Crystal; Symmetry; System; Functional; Remark; Result
ZnGaInO₄; P2/m, no. 10; Hᵢ-N_O pair, ordered cation arrangement, at the O site with 2 Ga and 2 Zn nearest neighbours, mean distance 2.03 Å, net magnetization 1 μB in charge state +1 and 0 μB in charge state 0, metastable structure in charge state +1; HISS; "one charge is never the lowest (negative U); the pair isn't bound at some charges; the carrier changes its orbital on the way; such barriers missed their lab check, and real ones can be far lower"; "classical capture barrier from the configuration-coordinate curves (electron capture at charge +1) 0.54 eV; Marcus capture barrier (electron capture at charge +1) 0.44 eV; Marcus capture barrier (hole capture at charge 0) 0.05 eV"
clean Ru(0001); -; band of the symmetric Ru-C stretch of CH3 bonded to three Ru (one mode per cell) at the reacting site after the step AlMe2(OiPr) → AlMe(OiPr)* + Me*, computational cell 1.0 nm² in area; rev-vdW-DF2; "not checked against measurements; the product may have lower forms"; infrared intensity (per cell, field normal to the surface) 0.0 km/mol